We ran PBE on Cu2InScO4 (P-3m1, #164) and found that its enthalpy of formation is -1.76 eV per atom.

When HgZnSSe (P3m1, #156) is calculated with PBEsol, the volume per atom is 23.8 Å^3/atom.

When Cs2RbNi3F9 (P63/mmc, #194) is calculated with PBE+U, the cell length a is 6.063 Å and the length of lattice vector c is 14.62 Å.

We ran PBEsol on Cs2RbI3 (I4/mmm, #139) (under uniaxial strain of +3% in the [001] direction, other dimensions fixed) and found that its lowest zone-centre optic mode frequency (negative when imaginary) is 20.01 cm⁻¹.

We ran PBE on Lu2Mn17C3 (R-3m, #166) and found that its total magnetic moment per atom is 0.18 μB/atom.

When Sc2O2S (P63/mmc) is calculated with PBE, the calculated electronic band gap is 2.04 eV.

When CdZn2S3 (I-4m2, #119) is calculated with PBE0@PBE, the calculated smallest valence-to-conduction band gap at the same k-point is 3.282 eV.

We ran MACE-MPA-0 (machine-learned potential) on Pb2HfTaO6 (P4/mmm, #123) and found that its lowest zone-centre optic mode frequency (negative when imaginary) is -64.28 cm⁻¹.

When ZrTiSi2 (Pmn21) (-3% uniaxial strain along [001]) is calculated with PBEsol, the maximum first-shell bond length around zirconium is 2.894 Å and the mean ε_trans is 0.739 %.

We ran PBEsol on VNbO5 (Pm, #6) ((001)-plane biaxial strain: -0.8%) and found that its volume per atom is 12.1 Å^3/atom.

When HfTi2V3N6 (C2/m) (+2% uniaxial strain along [001]) is calculated with r2SCAN, the electronic DOS in a window of about ±0.4 eV centered on the Fermi energy is 0.543 states/eV per atom, the E_strained − E_unstrained is 5.024 meV/atom and the longitudinal stress in uniaxial tension (+) or compression (−) is 8.005 GPa.

We ran PBEsol+D3(BJ) on InGa2Bi3 (I-4m2, #119) (+3% biaxial strain parallel to (001), zero out-of-plane strain) and found that its electronic DOS in a window of about ±0.2 eV centered on the Fermi energy is 0.162 states/eV per atom.

We ran PBE on beta-AlGaO3 and found that its volume per atom is 10.4 Å^3/atom.

We ran PET-OMat-S (machine-learned potential) on Zn7Se2Te5 (R3m, #160) ((0001)-plane biaxial strain: -1.6%) and found that its E_strained − E_unstrained is 4.476 meV/atom and its average in-plane stress (tensile positive) is -1.634 GPa.

When TaCo6Ge6 (P6/mmm, #191) is calculated with MACE-MPA-0 (machine-learned potential) (remark: without LO-TO splitting), the maximum zone-center phonon frequency (no LO-TO splitting) is 339 cm⁻¹.

When ZrTaNbN3 (Amm2, #38) (-1.5% axial strain in the [100] direction) is calculated with PET-OMat-S (machine-learned potential), the E_strained − E_unstrained is 3.682 meV/atom and the longitudinal stress in uniaxial tension (+) or compression (−) is -7.122 GPa.

When Nb2CN (P4/mmm, #123) ((001)-plane biaxial strain: +0.5%) is calculated with r2SCAN, the cell length a is 3.160 Å, the length of lattice vector c is 4.433 Å, the crystal density is 7.945 g/cm³, the mean NN distance is 2.216 Å, the shortest C–neighbor distance in the first coordination shell is 2.216 Å and the maximum first-shell bond length around carbon is 2.235 Å.

When KAsO2 (R-3m, #166) is calculated with r2SCAN, the lowest zone-centre optic mode frequency (negative when imaginary) is -268.7 cm⁻¹.

We ran PBEsol on Zr3SiO8 (P-43m, #215) (under uniaxial strain of +3.6% in the [110] direction, other dimensions fixed) (remark: doubtful) and found that its directional harmonic mean hole mass ⟨1/mh*⟩⁻¹ is 2.743 m_0.

When ordered Ge0.25Si0.75 (P3m1, #156) (+2.4% biaxial strain parallel to (0001), zero out-of-plane strain) is calculated with PET-OMat-S (machine-learned potential), the lowest zone-centre optic mode frequency (negative when imaginary) is 97.67 cm⁻¹.

When Hf2SnGeO8 (Immm, #71) ((001)-plane biaxial strain: -1.6%) is calculated with r2SCAN+rVV10, the directional harmonic mean hole mass ⟨1/mh*⟩⁻¹ is 1.625 m_0, the E_strained − E_unstrained is 13.14 meV/atom and the average in-plane stress (tensile positive) is -11.32 GPa.

We ran PBE0@PBE on BaH2 (Fm-3m, #225) and found that its calculated smallest valence-to-conduction band gap at the same k-point is 3.802 eV.

We ran PBEsol on W2Ni (Fm-3m, #225) and found that its enthalpy of formation is 0.80 eV per atom.

We ran BLYP on AlF3 (Pm-3m) and found that its average electron effective mass is 0.88 m_0.